Calculations on Au₅Sn₂ (space group C2/c) (pH: 0) with DFT (r2SCAN) yield a potential at which OH adsorbs in r2SCAN of 0.02 V and an electrosorption valency of OH in r2SCAN of -0.90.